compound	system	functional	remark	log10 of an upper bound on the rate constant in cm³ molecule⁻¹ s⁻¹ (100 °C, high-pressure limit)	log10 of an upper bound on the rate constant in cm³ molecule⁻¹ s⁻¹ (200 °C, high-pressure limit)	log10 of an upper bound on the rate constant in cm³ molecule⁻¹ s⁻¹ (300 °C, high-pressure limit)	log10 of an upper bound on the rate constant in cm³ molecule⁻¹ s⁻¹ (400 °C, high-pressure limit)
gas-phase abstraction Ir(EtCp)(CO)2 + Cl → Ir(cyclo[C(CHCH3)CHCHCHCH])(CO)2 + HCl	-	collision theory for hard spheres 5 Å across	not checked against measurements; no saddle was found, and the real rate may be far lower	-9.4	-9.4	-9.3	-9.3
the gas-phase ligand exchange Sn(CH3)Cl + Al(CH3)3 → Sn(CH3)2 + Al(CH3)2Cl	-	collision-limit rate theory on r2SCAN-D4//ωB97X-D3(BJ)	not checked against measurements; no saddle was found, and the real rate may be far lower	-9.6	-9.5	-9.5	-9.5
vapor-phase ligand metathesis of TiHCl3 with BH3 giving TiH2Cl2 and BH2Cl	-	collision-limit rate theory on PW6B95-D3(BJ)//ωB97X-D3(BJ)	not checked against measurements; no saddle was found, and the real rate may be far lower; the pair may be trapped as a complex	-21.8	-18.9	-17.0	-15.7
gas-phase ligand exchange Sc(Me-amd)Cp2 + AlH3 → ScH(Me-amd)Cp + AlH2Cp	Me-amd: N,N'-dimethylacetamidinate	collision-limit rate theory on r2SCAN-D4//ωB97X-D3(BJ)	not checked against measurements; no saddle was found, and the real rate may be far lower; the pair may be trapped as a complex	-23.1	-19.8	-17.6	-16.0
BH(CH3)2(g) + BH3(g) → 2 BH2CH3(g)	-	collision-limit rate theory on CCSD(T)//ωB97X-D3(BJ)	not checked against measurements; no saddle was found, and the real rate may be far lower; the pair may be trapped as a complex	-9.3	-9.2	-9.2	-9.1